crystal, symmetry, system, method, remark, result
Ti2CN, I41/amd, "B trapped at a vacancy of Ti, B next to 1 N and 2 C", PBEsol on rescaled r2SCAN geometries, not checked against measurements, "binding energy of interstitial B to the vacancy (positive if they attract, without zero-point energy) 4.30 eV; binding energy of interstitial B to the vacancy (positive if they attract, with zero-point energy from r2SCAN) 4.32 eV"
α-gallium nitride, -, "Ru_Ga defect, charge +2, spin 1/2, about Cs symmetry, nucleus: Ru with 4 N at 1.88 to 1.93 Å, part of the defect and with the most spin", DD-PBE0 on HSE06 geometries, "transition-metal guests' couplings missed their lab check; the orbital term is left out, and may be large", isotropic ¹⁰¹Ru hyperfine coupling a 51.3 MHz; axial ¹⁰¹Ru hyperfine coupling b (A∥ = a + 2b) -28.9 MHz
"indium gallium oxide (amorphous, 1 In per 5 Ga)", -, "In atom (bonded to 5 O; 2.61 Å from the defect) at an O vacancy holding two H (charge +2; as one H on metal and a hydroxyl; the missing O was bonded to 3 Ga; nearest metals Ga at 1.9 Å, Ga at 1.9 Å, Ga at 3.1 Å, Ga at 3.8 Å and Ga at 3.9 Å)", r2SCAN, "such values missed their lab check, which had only other elements; a learned potential made the glass", quadrupole coupling C_Q of ¹¹⁵In -232 MHz; field-gradient asymmetry η 0.18
amorphous Zn2SiO4 network, -, "reaction Zn-O + CH3OH → Zn-OCH3 + H-O of one molecule with one Zn-O bond, one representative site: d(Zn–O) = 2.11 Å, attacked Zn neighbors 4 O, leaving O neighbors 1 Si + 3 Zn, ∠Zn–O–X = 83°, 85°, 125° from this bond", PBE0-D3(BJ) on r2SCAN+rVV10 geometries, a learned potential made the glass; a higher saddle may lie on the way, computed gap of the cell at Γ (at the transition state) 5.02 eV
reaction Ir(Me-amd)(CO)2* → Ir(Me-amd)(CO)* + CO* on Ir(111) precovered with 7.4 Si per nm², -, "1.61 nm² cell, Me-amd: N,N'-dimethylacetamidinate", r2SCAN+rVV10//rev-vdW-DF2, "the same calculation in rev-vdW-DF2 missed its lab check on clean surfaces' barriers; the barrier may be far too high, as the path may not begin at the reactant's lowest pose", energy of the transition state relative to the gas-phase reactant -1.72 eV
ruthenium, P6_3/mmc, "pair of substitutional manganese atoms on the Ru sublattice, 96-site supercell, 5.05 Å apart, on lattice sites 5.06 Å apart, sharing 1 host neighbour, antiparallel moments", r2SCAN, "the functionals find different magnetic states; this functional magnetizes the host in some of these cells, perhaps spuriously", magnetic moment of Mn 3.23 μB
"gallium zinc oxide (amorphous, 1 Ga per 2 Zn)", -, "O atom (bonded to 1 Ga and 2 Zn; 2.67 Å from the defect) at an O vacancy (charge +2; the missing O was bonded to 1 Ga and 3 Zn; nearest metals Ga at 2.1 Å, Zn at 2.3 Å, Zn at 2.4 Å, Zn at 2.5 Å and Zn at 3.2 Å)", LAK on r2SCAN geometries, such values missed their lab check; a learned potential made the glass, quadrupole coupling C_Q of ¹⁷O 2.80 MHz
"initially bare Si(100), with buckled dimers (p(2×2)), then modified (added HCl: 6.8 per nm²)", -, "recoil ejection of H from the surface, kick along the outward normal to the H atom, which has 1 H-Si bond to the surface and lies 1.87 Å below the highest atom, 1.18 nm² cell at 0 K", r2SCAN, Bader's method divides the host's own bonds unreliably, mean Bader charge of the Si bonded to it (before the kick) 0.64 e
gaseous ZrCl(NH2), -, name: amidochlorozirconium, G0W0@ωB97X-D3(BJ)//ωB97X-D3(BJ), not checked against measurements; a ground state's spin is unsure, "binding energy of occupied level 7 (counted from the highest, with levels of like energy grouped) 16.4 eV; binding energy of occupied level 8 (counted from the highest, with levels of like energy grouped) 23.7 eV; binding energy of occupied level 9 (counted from the highest, with levels of like energy grouped) 25.9 eV; binding energy of occupied level 10 (counted from the highest, with levels of like energy grouped) 36.3 eV; binding energy of occupied level 11 (counted from the highest, with levels of like energy grouped) 37.3 eV"
the gas-phase protolysis MgCp2 + CH3OH → Mg(CH3O)Cp + CpH, -, -, PW6B95-D3(BJ)//ωB97X-D3(BJ), the same calculation in ωB97M-V missed its lab check on activation energies; the saddle lies below the separated products, "activation enthalpy at 298 K (from separated reactants, singlet path) 21.2 kJ/mol"
bare monoclinic HfO2(-111), -, "band of the antisymmetric Si-C stretch of CH3 bonded to Si (mixed with the rock of CH3 bonded to Si; 2 modes per cell) at the reacting site after the step SiMe3(NMe2) → SiMe3* + NMe2*, 1.3 nm² cell", PBEsol, "not checked against measurements; the product may have lower forms; rough, from few k-points", "infrared intensity (per cell, summed over both in-plane directions) 5.0 km/mol"
bare (111) slab of bixbyite-phase Y2O3, -, "Cl atom (in Cl3Hf; bonded to Hf, and to Y of the surface; one of 2 alike) of reacted HfCl4 (split into Cl3Hf (on O and Y) and Cl (on Y)), 0.52 nm⁻² coverage", PBEsol ΔSCF on r2SCAN+rVV10 geometries, "its lab check passed, but had no case like this; other products may be lower", "core-level Cl 2p3/2 binding energy (from the vacuum level of the adsorbate-free surface, calibrated to one measured line) 202.89 eV"
Co, Fm-3m, "in shear on (111) along [1-10], other stresses relaxed", PBEsol, not checked against measurements, engineering shear strain at the peak stress 14 %
the reaction HfCpNCl2* → HfCpNCl* + Cl* on Hf/N-terminated HfN(100), -, -, harmonic transition-state theory on RPBE//rev-vdW-DF2, -, "log10 of the forward rate constant in s⁻¹ (200 °C) 11.6; log10 of the forward rate constant in s⁻¹ (300 °C) 11.7; log10 of the forward rate constant in s⁻¹ (400 °C) 11.8; log10 of the backward rate constant in s⁻¹ (300 °C, per site at unit coverages) 6.7"
otherwise H-terminated diamond(001)-(2×1) surface, -, "reaction C2H2(g) → C2H2* (addition to dangling bonds; one C atom bonds to the bare site) at a bare C atom, H adsorbed on a neighbouring C atom, 1.01 nm² slab cell", rev-vdW-DF2//r2SCAN+rVV10, not checked against measurements, adsorption energy before reaction (negative if bound) -0.23 eV; reaction energy (from the separated reactants to the product) -1.40 eV
otherwise clean GaAs(111)A-2×2, -, "reaction PH3(g) + Cl* → PH2* + HCl(g) (exchange with a surface group; the molecule's H atom bonds to the surface group's Cl atom, and the rest of the molecule stays on the surface) at a surface Ga atom, a neighbouring As bears H, 1.66 nm² cell", transition-state theory on rev-vdW-DF2//r2SCAN+rVV10, not checked against measurements; the products lie above the transition state; the saddle may be that of another motion, "log10 of the rate of crossing the barrier in s⁻¹ (from the gas at 1 Torr, per free site, 400 °C) -3.6; log10 of the rate of crossing the barrier in s⁻¹ (from the gas at 1 Torr, per free site, 550 °C) -2.2; log10 of the rate of crossing the barrier in s⁻¹ (from the gas at 1 Torr, per free site, 700 °C) -1.3; log10 of the rate constant of crossing the barrier in s⁻¹ (from the adsorbed state, 400 °C) 2.5; log10 of the rate constant of crossing the barrier in s⁻¹ (from the adsorbed state, 550 °C) 4.5; log10 of the rate constant of crossing the barrier in s⁻¹ (from the adsorbed state, 700 °C) 5.9"
"AlN(0001) with every outermost Al singly capped (OH:H2O = 3:1), after adsorptive uptake of 6.0 HF nm⁻²", -, "removal of one surface atom as NH3(g), 1.00 nm² surface cell", RPBE//r2SCAN+rVV10, "not checked against measurements; a rebuilt layer, which a real surface needn't reach; an upper bound; the polar slab has an unscreened field; the starting surface has a lower form", "removal energy (at the easiest site found, with any ligands taken from the surface) 0.08 eV"
"amorphous multicomponent oxide with In, Ga and Zn cations in a mole ratio of 2:3:1", -, "O atom (bonded to 1 In and 2 Ga; 2.68 Å from the defect) at an O vacancy holding two H (charge 0; as two H on metals; the missing O was bonded to 1 In and 2 Ga; nearest metals Ga at 2.0 Å, In at 2.1 Å, Ga at 2.5 Å, In at 3.0 Å and Ga at 3.4 Å)", r2SCAN, such values missed their lab check; a learned potential made the glass, quadrupole coupling C_Q of ¹⁷O 5.21 MHz; field-gradient asymmetry η 0.19
oxygen interstitial close to the amorphous HfO2/amorphous InGa3Zn2O8 interface, -, "on the a-HfO2 side, 0.7 Å from interface 1, bonds: 1 O at charge +2, 2 Hf and 2 Zn at charge -2", HISS, one site in one model; includes a wider rearrangement of the stack; not converged with the cell's size; its depth differs with its charge; the same calculation in HSE06 missed its lab check, transition level above valence band of amorphous InGa3Zn2O8 (+1/0) 1.76 eV
titanium diboride, P6/mmm, "V_Ti–C complex, 3 B neighboring C, with off-lattice displacement of host B", RPBE on rescaled r2SCAN geometries, not checked against measurements, "binding energy of interstitial C to the vacancy (positive if they attract, without zero-point energy) 3.45 eV; binding energy of interstitial C to the vacancy (positive if they attract, with zero-point energy from r2SCAN) 3.49 eV"
"(La, Sc) co-substituted perovskite BaTiO3 (2 La on Ba sites and 2 Sc on Ti sites per 8 formula units)", -, "stress-free SQS, one configuration, sp. gr. Cm, pseudocubic c ≥ b ≥ a", PBEsol on r2SCAN+rVV10 geometries, not checked against measurements, mean Born effective charge of O along a -2.95 e; mean Born effective charge of O along b -2.95 e; mean Born effective charge of O along c -2.93 e
AlCl3 adsorbed on Al/Sc-terminated Al3Sc(111) precovered with 2.5 (MeCp) per nm², -, surface cell area 2.03 nm², rev-vdW-DF2, "this method missed its lab check on clean surfaces; the surface itself rearranges; the layer rearranges into a higher form than its reference, and a lower one may exist; an adsorbed state may be short-lived; it may split as it lands; may include a further rebuilding of the surface; the clean surface's cell may differ in width", change in adsorption energy from the clean surface (positive if weaker) 0.44 eV
"amorphous multicomponent oxide with In, Ga and Zn cations in a mole ratio of 1:3:6", -, "O atom (neighbours Ga at 1.83 Å (which has 4 O), Ga at 1.89 Å (4 O), In at 2.25 Å (6 O)), quenched structure 5, no defects", LAK ΔSCF on r2SCAN geometries, not checked against measurements; a learned potential made the glass, core-level O 1s binding-energy shift (relative to its element's mean in the defect-free film) 0.39 eV
clean wurtzite ZnO(10-10), -, "N atom (in C4H10N; bonded to 2 C, and to 2 Zn of the surface) of the adsorbed product of the step SiH2(NEt2)2 → SiH2(NEt2)* + NEt2*, 0.75 nm⁻² coverage", HSE06 ΔSCF on r2SCAN+rVV10 geometries, "its lab check passed, but had no case like this; the product may have lower forms", "core-level N 1s binding energy (from the vacuum level of the adsorbate-free surface, calibrated to one measured line) 403.15 eV"
B at the Σ17 (530)[001] symmetric tilt grain boundary in bcc W, -, one solute atom per 0.88 nm², r2SCAN, not checked against measurements, free-surface segregation energy from an interstitial site in bulk W (negative if bound) (solute at its most stable site on either fracture surface) -4.02 eV
P_Si–H complex near the interface between SiO2 and the polar faces of 4H-SiC, -, "3.2 Å from the SiO2/4H-SiC(0001) Si-face interface (interface 1), on the 4H-SiC side", HISS, one site in one model; shallow levels aren't counted; the passivant doesn't stay bonded at the defect, stable charge with the Fermi level at the VBM of 4H-SiC 2 e; stable charge with the Fermi level at the CBM of 4H-SiC 0.00 e
H_i near the SiO2/Al0.25Ga0.75N interfaces (polar faces of Al0.25Ga0.75N), -, "3.6 Å inside a-SiO2, from interface 1, the metal face (0001) of Al0.25Ga0.75N against SiO2, bonded to 1 O in the +1 charge state and to 1 Si in the -1 state", HSE06, one site in one model; its depth differs with its charge, "net spin moment (charge state +1) 0.00 μB; length of the H atom's shortest bond, to O (charge state +1) 0.989 Å; intrinsic atomic orbital (IAO) charge of the H atom (charge state +1) 0.42 e"
BAs (F-43m) with 3.12% of the As atoms replaced by Se (1.1×10²¹ cm⁻³), -, "ordered doping, neutral -43m-symmetry centers, lattice parameters constrained to those of the undoped r2SCAN crystal", r2SCAN, not checked against measurements, mean nearest-neighbor distance of Se 2.126 Å; displacement of Se from the lattice site 0.00 Å; mean nearest-neighbor distance of the replaced atom in the undoped host 2.072 Å
rutile GeO2, P42/mnm, "Mo on Ge's site, charge 0, spin 1, about D2h symmetry, nucleus: O with 2 Ge at 1.87 Å and 1 Mo at 1.97 Å, 1.97 Å from the atom with the most spin, mean of 2 alike", HSE06, -, principal ¹⁷O hyperfine value (smallest in size) 2.50 MHz; principal ¹⁷O hyperfine value (middle in size) 4.03 MHz; principal ¹⁷O hyperfine value (largest in size) 7.99 MHz; core-polarization part of the isotropic ¹⁷O hyperfine coupling -1.18 MHz
Bi_i in amorphous Ta50C25N25, -, "initially placed in the largest voids and relaxed, averaged over sites", PBEsol on r2SCAN geometries, "not checked against measurements; a learned potential made the glass; an estimate, as the glass settled further at some sites", solution energy (against bulk Bi) 2.25 eV
amorphous GeSe2 network, -, "reaction Se-Se + HCl → Se-Cl + H-Se of one molecule with one Se-Se bond, d(Se–Se) = 2.35 Å for a single typical bond, attacked Se: 1 Se, 1 Ge, leaving Se: 1 Se, 1 Ge, 96° to the bond", rev-vdW-DF2 on r2SCAN+rVV10 geometries, "barely checked against measurements; a learned potential made the glass; other bonds change too; probably about 0.2 eV too low, to judge by coupled cluster on molecules; the highest of 2 saddles; the attacked bond doesn't fully break", transition-state energy (relative to the free gas and the empty glass) 1.13 eV; activation barrier (from the molecule's lowest state beside the bond) 1.38 eV
4H-silicon carbide, -, "boron replacing carbon next to vanadium replacing silicon, 4H polytype, q = -1, S = 1/2, kk configuration on C and Si sites, near-Cs symmetry", r2SCAN on HSE06 geometries, a mean over unlike nuclei or directions; sensitive to the k-mesh, net spin on all the B atoms -0.03 electrons; net spin on all the C atoms -0.01 electrons; net spin on all the Si atoms 0.09 electrons; net spin on all the V atoms 0.95 electrons